1. Cs2TlLaF6 in P21/c: r2SCAN convex hull distance ΔE_hull 47 meV atom⁻¹, cohesive energy 4.56 eV atom⁻¹, theoretical density 5.03 g/cm^3, SOC-corrected formation energy -3.279 eV atom⁻¹